V_O + N near the interface of a-ZrO2 on a-Al2O3, 0.1 Å into the amorphous Al2O3 from interface 1 by TASK (remark: one site in one model; a metastable level in HSE06; includes a wider rearrangement of the stack; the same calculation in HSE06 missed its lab check) => transition level above valence band of amorphous ZrO2 (0/-1) 0.97 eV